Simulation summary

1. WMoS2Te2 in Pm: LDA energy of formation -0.55 eV/atom
2. SrIrCuZn in R3m, (11-20) facet, 6.4 Å film: HSE06 work function 3.30 eV